Computed values

crystal  system  functional  remark  Ge 3d5/2 BE (vs. E_vac of the adsorbate-free surface, one-point calibration to experiment) [eV]  Ge 3d5/2 core-level shift with respect to the substrate line [eV]
H/Ge(100)-(2×1) (1 ML, one H per dimer atom)  surface Ge atom (bonded to 3 Ge, and to Si of the adsorbate; level with the adsorbate-free surface's top heavy atom) beside the adsorbed product of the step Ge-H* + SiH3(NiPr2) → Ge-SiH3* + HNiPr2, at a coverage of 0.78/nm²  HSE06 ΔSCF on r²SCAN+rVV10 geometries  its lab check passed, but had no case like this; a 3p hole stands in for the 3d one; the product may have lower forms  33.71  0.00